According to DFT (r2SCAN), the (11-20) Ga1 Ge1 Sb1 surface (R-3m, #166) (8.4 Å thick film) has a DOS within ~0.2 eV of EF of 0.208 states/eV per atom. According to DFT (r2SCAN), Co6 Ge4 Si1 Sn1 (P6/mmm, #191) has an atomic volume of 13.7 Å3/atom. At the SG4 level, Pt7 Ti1 (I4/mmm, #139) shows a DOS within ~0.2 eV of EF of 0.897 states/eV per atom. According to DFT (PBEsol), Sr replacing La in La2 Pd4 Sb3 Sc1 (C222, #21) (on 1 of 6 sublattice sites) has a DOS within ~0.4 eV of EF of 0.530 states/eV per atom. According to DFT (r2SCAN), the (100) Ba1 Ca1 La1 surface (P4/nmm, #129) (9.8 Å thick film) has a γ_surf of 0.54 J/m2. At the WC level, ZrTi2N3 (C2/m) shows a theoretical Eg of 0.00 eV. At the DFT (r2SCAN) level, the (10-10) surface of Mg2Si (P-62m) (6.1 Å film) (remark: doubtful) shows a DOS within ~0.2 eV of EF of 0.540 states/eV per atom. According to GW (G0W0 from r2SCAN), a neutral As-on-Ga antisite (next to 4 P) in Ga6P4SbAs (C222) (48-atom cell) has a theoretical widest gap in the density of states around EF of 0.738 eV and a theoretical energy of the lowest unoccupied state relative to the highest occupied state of 0.738 eV. According to DFT (LDA), Pd5AgSn3 (P63/mcm) (remark: doubtful: it includes the strain energy of another functional's geometry) has a heat of formation of -0.44 eV atom⁻¹. According to DFT (r2SCAN), Be1 Cd4 Mg1 Te8 Zn2 (Cm, #8) has a heat of formation of -0.58 eV atom⁻¹. According to r2SCAN-L, a neutral Ti vacancy (14-fold site) in ScTi4Rh5 (P4/mmm) (40-atom cell) has a DOS within ~0.4 eV of EF of 0.987 states/eV per atom. At the hybrid DFT (HSE06) level, the (010) As1 Rh1 Te1 surface (P2₁/c, #14) (6.2 Å thick film) shows a theoretical Eg of 0.54 eV.